DFT results

crystal & space group & system & functional & remark & result & measured \\
\hline
rhombohedral Y$_{2}$PTe & R$\bar{3}$m & neutral Y self-interstitial, 28-atom cell & PBEsol & - & DOS within ~0.4 eV of E$_{F}$ 0.405 states/eV per atom & - \\
C6NH6Br3 & P21/m & neutral H vacancy (site 3 of 5), 32-atom cell & rev-vdW-DF2 & - & net spin magnetic moment per cell 1 μB; maximum site-projected spin moment 0.457 μB & - \\
hexagonal SiGe & P$\bar{6}$m2 & - & SCAN & - & computed maximum bandgap in the neighbourhood of the Fermi energy 0.477 eV; computed highest occupied to lowest unoccupied eigenvalue gap 0.477 eV & Si0.5Ge0.5 (alloy, amorphous): optical gap = 1.43 eV (film, hydrogenated a-Si,Ge:H, about 50 at.% Ge, magnetron sputtered, Tauc plot) \\
tetragonal Au$_{2}$Y$_{5}$Sb & I4/mcm & - & HSE06 & - & DOS within ~0.4 eV of E$_{F}$ 0.662 states/eV per atom & - \\
Cd4HgSSe4 & Imm2 & (100) surface, 8.6 Å film & PBEsol & - & surface energy 0.3 J m-2 & - \\
tetragonal Ir$_{4}$Fe$_{5}$ & I4/mmm & - & LDA & not the ground state & net magnetic moment μ 1.1 Bohr magnetons per atom & - \\
Pd2Si & P31m & Sc substituting for Pd (4-fold site), 1 in 18 & r2SCAN & - & a-axis length 6.652 Å; lattice constant c 3.376 Å; average of the 4 shortest interatomic distances from the doping site 2.704 Å; change in cell volume per atom 1.871 % & - \\
orthorhombic PtCoFe$_{6}$ & Pmmm & substitutional Ni on the Co site, 1 in 4 & PBEsol & - & energy of substitution 0.3 eV & - \\
monoclinic Sn$_{6}$S$_{2}$SeTe$_{3}$ (0 1 0) & C2/m & 6.4 Å film & LDA & doubtful: it includes the strain energy of another functional's geometry & surface energy 0.6 J m-2 & - \\
triclinic HgZnCd$_{4}$Te$_{6}$ & P1 & - & Stillinger-Weber (force field) & - & volume per atom 33 Å3/atom & - \\
orthorhombic PdCs$_{2}$Te$_{2}$ & Pbam & - & PBEsol & - & static ε$_{r}$ 11 & - \\
rhombohedral Ge$_{5}$Si$_{4}$C (11$\bar{2}$0) & R3m & 7.6 Å film & HISS & - & computed bandgap energy 0.4 eV & - \\
hexagonal In$_{2}$Ni$_{3}$ & P6$_{3}$/mmc & - & r²SCAN+rVV10 & doubtful: it includes the strain energy of another functional's geometry & formation energy per atom -0.2 eV/atom & - \\
VTi$_{2}$HfO$_{8}$ & - & film, in (001) orientation,, about 10 Å thick (on the ordered crystal's own axes) & PBEsol & - & net magnetic moment μ 0.1 Bohr magnetons per atom & - \\
tetragonal SnTe$_{3}$ & P4/nmm & - & LDA & - & volume per atom 31 Å3/atom & - \\
orthorhombic CuPtFe & Imm2 & - & EAM (force field) & without LO-TO splitting & maximum zone-center phonon frequency (no LO-TO splitting) 249 cm-1 & - \\